Computed values

According to mTASK, a 2D form of MnSeTe (parallel bilayer, Se-on-Te stacking) (remark: doubtful) has a work function of 4.6 eV.

According to r2SCAN+D3(BJ), a 2D form of ZnSnO3 (2L, θ = 0°, O aligned over a deeper O atom) (remark: doubtful) has a work function of 5.5 eV.

According to HSE06+D3(BJ), a sheet of NiTe has a work function of 5.1 eV.

According to HSEsol, a sheet of CoSe (two layers, turned 180°, Se over Se) has a work function of 4.7 eV.

According to r2SCAN, a sheet of Ti2PSe2 (two layers, parallel, Se over Se) has a work function of 5.4 eV.

According to HSE06, a sheet of GeSb2Se4 (two layers, parallel, Se over Se) (remark: doubtful: the k-mesh, or the interpolation on it, may be too coarse) has a work function of 6.0 eV.

At the r2SCAN+D4 level, a 2D form of In2O (2L, θ = 0°, In aligned over a deeper In atom) shows a work function of 4.3 eV.

At the r2SCAN+D3(BJ) level, a sheet of SnAsSe3 (two layers, turned 180°, Se over a deeper Se) shows a work function of 5.1 eV.

At the HISS level, a sheet of Ni3GaTe2 (two layers, turned 180°, Te over Te) shows a work function of 4.7 eV.

At the r2SCAN level, a 2D form of PbSnSe2 (double layer, interlayer rotation 180°, Pb at the Sn top site) (remark: doubtful) shows a work function of 5.4 eV.

According to vdW-DF3-opt2, a sheet of TaSe2 has a work function of 4.9 eV.

According to HSE06, a 2D form of Mn2SSe2 (2L, parallel orientation, Se eclipsing Se) has a work function of 5.9 eV.